At the DFT (r2SCAN) level, Na2KRbSeS (Imm2) shows a mean electron effective mass of 0.29 m_e.
At the DFT (r2SCAN) level, Ag2KPO3S (Cm) shows a mean electron effective mass of 0.34 m_e.
According to HSEsol, CuLi2PS4 (I-4) has a mean electron effective mass of 0.62 m_e.
According to PBEsol+D3(BJ), Li2KRbSe2 (P4mm) has a mean electron effective mass of 0.26 m_e.
According to DFT (PBEsol), Ga2SiSe (I-42d) has a mean electron effective mass of 0.07 m_e.
According to DFT (PBEsol), AgAuS4 (P2/c) (remark: doubtful: the gap is so narrow that the bands may be inverted) has a mean electron effective mass of 0.26 m_e.
At the HISS level, Na2AgTlCl6 (R3) shows a mean electron effective mass of 0.56 m_e.
At the DFT (r2SCAN) level, Ga5Al3C2O8 (P1) shows a mean electron effective mass of 0.34 m_e.
According to PBEsol+D3, Na3Cs2H5 (C2/m) (remark: doubtful) has a mean electron effective mass of 0.51 m_e.
According to DFT (PBEsol), RbCsO2 (Imm2) has a mean electron effective mass of 0.59 m_e.
According to DFT (r2SCAN), Sr2AgAuAsPO8 (Amm2) has a mean electron effective mass of 0.41 m_e.
At the DFT (PBEsol) level, Al2Na2OSe3 (C2) shows a mean electron effective mass of 0.24 m_e.